{"compound": "tetragonal Cs-Rb-Au compound CsRb2Au3", "space_group": "P4/mmm", "method": "r2SCAN with spin–orbit coupling", "spin-orbit-induced spin splitting in the valence band [meV]": 0.00, "spin-splitting coefficient αVB [eV Å]": 0.00, "conduction-band spin splitting [meV]": 0.00, "spin-splitting parameter α of the conduction band [eV Å]": 0.00}
{"compound": "rhombohedral Cd2La3O14Sb3", "space_group": "R-3m", "method": "r2SCAN with spin–orbit coupling", "spin-orbit-induced spin splitting in the valence band [meV]": 0.00, "spin-splitting coefficient αVB [eV Å]": 0.00, "conduction-band spin splitting [meV]": 0.00, "spin-splitting parameter α of the conduction band [eV Å]": 0.00}
{"compound": "rhombohedral Cu3SeTe3V", "space_group": "R3m", "method": "r2SCAN with spin–orbit coupling", "spin-orbit-induced spin splitting in the valence band [meV]": 9, "spin-splitting coefficient αVB [eV Å]": 0.29, "conduction-band spin splitting [meV]": 0.00}
{"compound": "In2GaAs3", "space_group": "I-4m2", "method": "r2SCAN with spin–orbit coupling", "spin-orbit-induced spin splitting in the valence band [meV]": 0.00, "spin-splitting coefficient αVB [eV Å]": 0.05, "conduction-band spin splitting [meV]": 0.00, "spin-splitting parameter α of the conduction band [eV Å]": 0.07}
{"compound": "rhombohedral K2TlScF6 (potassium thallium scandium fluoride)", "space_group": "R-3", "method": "r2SCAN with spin–orbit coupling", "spin-orbit-induced spin splitting in the valence band [meV]": 0.00, "spin-splitting coefficient αVB [eV Å]": 0.00, "conduction-band spin splitting [meV]": 0.00, "spin-splitting parameter α of the conduction band [eV Å]": 0.00}
{"compound": "orthorhombic CsTl3Br4 (cesium thallium bromide)", "space_group": "Cmmm", "method": "r2SCAN with spin–orbit coupling", "spin-orbit-induced spin splitting in the valence band [meV]": 0.00, "spin-splitting coefficient αVB [eV Å]": 0.00, "conduction-band spin splitting [meV]": 0.00, "spin-splitting parameter α of the conduction band [eV Å]": 0.00}
{"compound": "cubic Tl2PbO4 (thallium lead oxide)", "space_group": "Fd-3m", "method": "r2SCAN with spin–orbit coupling", "spin-orbit-induced spin splitting in the valence band [meV]": 0.00, "spin-splitting coefficient αVB [eV Å]": 0.00, "conduction-band spin splitting [meV]": 0.00, "spin-splitting parameter α of the conduction band [eV Å]": 0.00}
{"compound": "monoclinic SrBiGaO5 (strontium bismuth gallium oxide)", "space_group": "C2/c", "method": "r2SCAN with spin–orbit coupling", "spin-orbit-induced spin splitting in the valence band [meV]": 0.00, "spin-splitting coefficient αVB [eV Å]": 0.00, "conduction-band spin splitting [meV]": 0.00, "spin-splitting parameter α of the conduction band [eV Å]": 0.00}